Computed values

| formula | system | method | remark | initial-state contribution to the substrate-referenced oxygen 1s binding-energy shift [eV] |
|---|---|---|---|---|
| hydroxylated monoclinic HfO2(001) surface (7.6 bridging OH/nm²) | O atom (bonded to H and O, and to Hf of the surface) of intact adsorbed H2O2, at a coverage of 0.95/nm² | r2SCAN ΔSCF on r2SCAN+rVV10 geometries | its lab check passed, but had no case like this | 3.41 |